First-principles data

TiSn₂S₆ [P3̄m1, No. 164], biaxial ε∥ = -1.6%, (0001) plane
functional: PBE+D3(BJ)
a-axis lattice constant: 3.521 Å
lattice parameter c: 17.35 Å
theoretical density: 4.258 g/cc
mean NN distance: 2.511 Å
minimum distance from Sn to its nearest neighbors: 2.543 Å
maximum first-shell bond length around tin: 2.544 Å

SnSiO4 [P21], +1% biaxial strain in the (010) plane
functional: rigid-ion Morse (force field)
remark: doubtful: it relaxed to a cell whose proportions differ from the given one's by over 8%
volume per atom: 14.8 Å³ per atom

HgIn2Se4 [I-4], +0.75% biaxial strain in the (001) plane
functional: PBE
orientationally averaged effective hole mass (harmonic average): 0.219 m₀
E_strain: 0.306 meV atom⁻¹
mean biaxial stress (tension positive): 0.228 GPa

MoC₂ [P6₂22, No. 180]
functional: PBE
density of states within about 0.2 eV of the Fermi energy: 0.352 states/eV per atom

Pt2Ge [Pnma]
functional: PW91
remark: doubtful: it includes the strain energy of another functional's geometry
heat of formation: -0.29 eV atom⁻¹

ordered In₀.₅Ga₀.₅P [P3m1, No. 156], biaxial ε∥ = -2.4%, (0001) plane
functional: GFN1-xTB (tight binding)
lowest zone-center optical phonon frequency (negative if imaginary): 51.46 1/cm

Li₂PbSn [P4/mmm, No. 123], -1.5% [110] uniaxial strain
functional: vdW-DF-cx
uniaxial stress (tension positive): -0.610 GPa

ordered AlAs₀.₅Sb₀.₅ [P4̄m2, No. 115]
functional: PET-MAD-S 1.6 (machine-learned potential)
lowest zone-center optical phonon frequency (negative if imaginary): 83.55 1/cm

PbSnO2, sheet, -0.75% uniaxial strain along a shortest lattice vector
functional: revPBE
remark: doubtful
valence band maximum below the vacuum level: 5.38 eV

titanium orthosilicate (TiSiO₄) [P321, No. 150]
functional: MACE-MPA-0 (machine-learned potential)
heat of formation: -3.05 eV atom⁻¹

Sn3SiO8 [Cmmm]
functional: optB86b-vdW
theoretical band-gap energy: 1.41 eV

ordered Cd₀.₂Hg₀.₈S [R3m, No. 160]
functional: PBEsol
volume per atom: 25.4 Å³ per atom

ordered Zn₀.₅Cd₀.₅Se₀.₇₅Te₀.₂₅ [P3m1, No. 156]
functional: SevenNet-0 (machine-learned potential)
remark: without LO-TO splitting
maximum zone-center phonon frequency (no LO-TO splitting): 199 1/cm

TaSnS2Se2, sheet, +1.6% biaxial strain in its plane
functional: PBE
remark: doubtful
WF: 5.41 eV

CdO [P42/mnm]
functional: GLLB-SC
average electron effective mass: 0.16 m₀
experiment: CdO (Fm-3m): electron mass 0.3 m_e

ZrRu₂Nb₂N₅ [Imm2, No. 44]
functional: PBE
theoretical density: 8.583 g/cc
mean NN distance: 2.161 Å
a-axis lattice constant: 3.256 Å
cell parameter along the b axis: 4.382 Å
lattice parameter c: 14.89 Å
mean distance between the ruthenium site and the 6 closest atoms: 2.169 Å